1. Cd2AgZn in #99, keeping the Au2AgZn lattice: GGA-PBEsol c-axis resistivity–mean free path product 10.46 10⁻¹⁶ Ω m²
2. V2Ir3Si in #123: r2SCAN meta-GGA c-axis resistivity–mean free path product 16.00 10⁻¹⁶ Ω m²
3. Y2TaNbSi2 in #115: r2SCAN meta-GGA c-axis resistivity–mean free path product 13.63 10⁻¹⁶ Ω m²
4. Ti3MoAl2 in #123, keeping the Ti3MoGa2 lattice: GGA-PBEsol (remark: doubtful) c-axis resistivity–mean free path product 28.08 10⁻¹⁶ Ω m²
5. RuNi2Al3 in #123: r2SCAN meta-GGA c-axis resistivity–mean free path product 26.29 10⁻¹⁶ Ω m²
6. SrLa in #164: r2SCAN meta-GGA c-axis resistivity–mean free path product 39.87 10⁻¹⁶ Ω m²
7. ZrCu2Si2 in #139: r2SCAN meta-GGA c-axis resistivity–mean free path product 27.66 10⁻¹⁶ Ω m²
8. Rh2PtAl3 in #123, keeping the Rh2CuAl3 lattice: GGA-PBEsol c-axis resistivity–mean free path product 8.714 10⁻¹⁶ Ω m²
9. La3Ga in #139: GGA-PBEsol c-axis resistivity–mean free path product 11.98 10⁻¹⁶ Ω m²
10. AuCuIn4 in #97: GGA-PBEsol c-axis resistivity–mean free path product 8.134 10⁻¹⁶ Ω m²
11. Y4ZrCu in #123, keeping the Sc4ZrCu lattice: GGA-PBEsol c-axis resistivity–mean free path product 19.02 10⁻¹⁶ Ω m²
12. TaTiMo3 in #107: r2SCAN meta-GGA c-axis resistivity–mean free path product 10.83 10⁻¹⁶ Ω m²
13. Zr3In2Si in #123, keeping the Zr3In2Al lattice: r2SCAN meta-GGA c-axis resistivity–mean free path product 62.52 10⁻¹⁶ Ω m²
14. SrZn2AgGa in #107: GGA-PBEsol c-axis resistivity–mean free path product 14.62 10⁻¹⁶ Ω m²
15. Y2NiAuC in #123: r2SCAN meta-GGA c-axis resistivity–mean free path product 7.603 10⁻¹⁶ Ω m²
16. LaCuSi in I-4m2: GGA-PBEsol (remark: doubtful) c-axis resistivity–mean free path product 25.73 10⁻¹⁶ Ω m²
17. CaScTaCu2 in #119: GGA-PBEsol (remark: doubtful: two programs disagree under PBEsol) c-axis resistivity–mean free path product 20.97 10⁻¹⁶ Ω m²
18. Sr2PdAuN in #123, keeping the Sr2PdCuN lattice: GGA-PBEsol c-axis resistivity–mean free path product 15.70 10⁻¹⁶ Ω m²
19. SrAg3Ga in #107: r2SCAN meta-GGA c-axis resistivity–mean free path product 25.99 10⁻¹⁶ Ω m²
20. Ag5In in P-62m: r2SCAN meta-GGA c-axis resistivity–mean free path product 9.350 10⁻¹⁶ Ω m²
21. ordered Ba2Sb0.5As0.5 in #123, keeping the Sr4SbAs lattice: GGA-PBEsol c-axis resistivity–mean free path product 37.11 10⁻¹⁶ Ω m²
22. CaAlNbIr2 in #119: r2SCAN meta-GGA c-axis resistivity–mean free path product 12.98 10⁻¹⁶ Ω m²
23. HfTi2InB in #123: r2SCAN meta-GGA c-axis resistivity–mean free path product 15.12 10⁻¹⁶ Ω m²
24. LuCo3B2 in #191: r2SCAN meta-GGA c-axis resistivity–mean free path product 4.660 10⁻¹⁶ Ω m²
25. Ta2CoAl3 in #166, at a pressure of 10 GPa: r2SCAN meta-GGA c-axis resistivity–mean free path product 12.07 10⁻¹⁶ Ω m²
26. Rh5Cu in #123: GGA-PBEsol c-axis resistivity–mean free path product 5.981 10⁻¹⁶ Ω m²
27. Ca2RhZn3 in #166: r2SCAN meta-GGA c-axis resistivity–mean free path product 19.46 10⁻¹⁶ Ω m²
28. W2Ru in #123, keeping the Ta2Ru lattice: r2SCAN meta-GGA c-axis resistivity–mean free path product 13.97 10⁻¹⁶ Ω m²
29. CaGeO in P4/nmm: r2SCAN meta-GGA c-axis resistivity–mean free path product 838.5 10⁻¹⁶ Ω m²
30. Au2In3Ag in #115: r2SCAN meta-GGA c-axis resistivity–mean free path product 12.40 10⁻¹⁶ Ω m²
31. CaZn2GaAl in #119: GGA-PBEsol c-axis resistivity–mean free path product 12.79 10⁻¹⁶ Ω m²
32. NbS in #194, B4-type starting model: GGA-PBEsol c-axis resistivity–mean free path product 5.344 10⁻¹⁶ Ω m², relative energy E_rel vs. the NiAs-type polymorph 534.9 meV/atom